First-principles data

With HSE, we obtain for the GaP₃O₉(010) surface [#14] (outermost layer O, subsurface PO, from the bulk band edges) an electron affinity of 3.3 eV.